* orthorhombic SnCl3Br (Pmn21): revM11 computed energy band gap 9.56 eV